DFT results

Within optB88-vdW//r2SCAN+rVV10, the reaction MoOF4 → MoOF3* + F* (opening one of the surface's Si-N bonds) on amorphous Si3N4 with 4.3 NH2 and 4.3 NH per nm² (1.16 nm² cell) (remark: r2SCAN+rVV10 missed its lab check on barriers; its edge-sharing tetrahedra may be unusually reactive; one patch of a glass that a learned potential made; the slab has a lower form) is found to have a TS energy relative to separated reactants of -0.82 eV.
Within rev-vdW-DF2//r2SCAN+rVV10, the reaction [C5H14NSi]* + Ru(acac)2(CO)2 → acac* + [C5H14NSi]Ru(acac)(CO)2* (Ru(acac)2(CO)2 = bis(acetylacetonato)dicarbonylruthenium) at a full inhibitor layer of (dimethylamino)trimethylsilane (bound by SiMe3(NMe2) → SiC5H14N* + ½ H2; 1.9 per nm²) on bare Ru(0001) surface (slab cell with a surface area of 1.57 nm²) (remark: not checked against measurements; from a constrained structure, not a true saddle) is found to have a TS energy relative to separated reactants of 3.65 eV and an E_TS − E_IS, with the adsorbed state as initial state (IS) of 4.48 eV.
Within optB88-vdW//r2SCAN+rVV10, the reaction O-[C4H12NSi]* + Ta(NMe2)5 → O-Ta(NMe2)4* + [C4H12NSi]NMe2 (Ta(NMe2)5 = pentakis(dimethylamido)tantalum) at a full inhibitor layer of bis(dimethylamino)dimethylsilane (bound by SiMe2(NMe2)2 + H* → SiC4H12N* + C2H7N; 0.7 per nm²) on methylated amorphous SiO2 (a model of SiOCH), with 2.8 Si-CH3 and 1.4 OH per nm² (1.45 nm² cell) (remark: not checked against measurements; a higher saddle may lie on the way; from a constrained structure, not a true saddle; one patch of a glass that a learned potential made; the slab may have a lower form) is found to have a TS energy relative to separated reactants of 2.02 eV and an E_TS − E_IS, with the adsorbed state as initial state (IS) of 3.06 eV.
Within rev-vdW-DF2//r2SCAN+rVV10, the reaction Mo(PhEt)2 → C16H19Mo* + H* (by C-H scission; Mo(PhEt)2 = bis(ethylbenzene)molybdenum) at a full inhibitor layer of 3-hexyne (bound by hexyne → C6H9* + ½ H2; 3.4 per nm²) on bare W(110) (1.48 nm² cell) (remark: not checked against measurements; a structure isn't fully relaxed) is found to have a TS energy relative to separated reactants of 1.35 eV, an E_TS(inhibited) − E_TS(uninhibited), each at its best site of 4.60 eV and a ΔE_r for forming the adsorbed products from the non-interacting reactants of 0.82 eV.
The reaction [C2H3O2]* + AlMe3 → Me* + [C2H3O2]AlMe2* (AlMe3 = trimethylaluminium) at a full inhibitor layer of acetic acid (bound by AcOH + OH* → C2H3O2* + H2O; 5.4 per nm²) on OH-terminated amorphous Al2O3 (7.2 OH nm⁻²) (slab cell with a surface area of 1.11 nm²) was studied in r2SCAN+rVV10 (remark: not checked against measurements; from a constrained structure, not a true saddle; one patch of a glass that a learned potential made; the reference layer relaxed to a lower form; the slab has a lower form), where its TS energy relative to separated reactants equals 0.61 eV and its E_TS − E_IS, with the adsorbed state as initial state (IS) equals 1.95 eV.
Within rev-vdW-DF2//r2SCAN+rVV10, the reaction Mo(NtBu)2(NMe2)2 → Mo(NtBu)2(NMe2)* + NMe2* (Mo(NtBu)2(NMe2)2 = bis(tert-butylimido)bis(dimethylamido)molybdenum) at a full inhibitor layer of 3-hexyne (bound by hexyne → C6H9* + ½ H2; 2.8 per nm²) on TiN (100), bare (slab cell with a surface area of 1.78 nm²) (remark: not checked against measurements; an unconfirmed saddle; its electronic state is in doubt; the inhibitors move aside, over an unknown barrier) is found to have a TS energy relative to separated reactants of 1.85 eV, an E_TS − E_IS, with the adsorbed state as initial state (IS) of 2.46 eV and an E_TS(inhibited) − E_TS(uninhibited), each at its best site of 4.02 eV.
Within HSE06-D3(BJ)//r2SCAN+rVV10, the reaction [C6H13S]* + Hf(NMe2)4 → NMe2* + [C6H13S]Hf(NMe2)3 (Hf(NMe2)4 = tetrakis(dimethylamido)hafnium) at a full inhibitor layer of hexanethiol (bound by HexSH + OH* → C6H13S* + H2O; 4.2 per nm²), less one molecule per cell, on OH-terminated amorphous HfO2 (6.7 OH nm⁻²) (slab cell with a surface area of 1.19 nm²) (remark: not checked against measurements; from a constrained structure, not a true saddle; one patch of a glass that a learned potential made; the constraint may raise the top) is found to have a TS energy relative to separated reactants of 0.32 eV and an E_TS − E_IS, with the adsorbed state as initial state (IS) of 1.13 eV.
Within optB88-vdW//r2SCAN+rVV10, the reaction [C2H5O]* + Mo(CO)6 → [C2H5O]Mo(CO)5* + CO at a full inhibitor layer of ethanol (bound by EtOH → C2H5O* + ½ H2; 5.9 per nm²), less one molecule per cell, on bare Mo(110) surface (slab cell with a surface area of 1.54 nm²) (remark: not checked against measurements; a structure isn't fully relaxed; from a constrained structure, not a true saddle; other bonds change too; the reference layer relaxed to a lower form; the true top may be higher) is found to have a TS energy relative to separated reactants of 1.03 eV and an E_TS − E_IS, with the adsorbed state as initial state (IS) of 3.80 eV.
Within PBE0-D3(BJ) on r2SCAN+rVV10 geometries, the reaction Si-H + H2O → Si-OH + H2 of one molecule with one Si-H bond in a-SiN:H with 20 at.% H (Si44N62H26 model) (at one 1.48 Å Si–H bond selected for a low product energy, attacked Si coordinated by 1 H and 3 N, leaving H by 1 Si) (remark: barely checked against measurements; the glass is a bond-switching model; probably about 0.2 eV too low, to judge by coupled cluster on molecules) is found to have an energy of the activated complex relative to the free gas and the bare glass of 1.31 eV and a ΔE‡ relative to the molecule's lowest minimum beside the bond of 1.98 eV.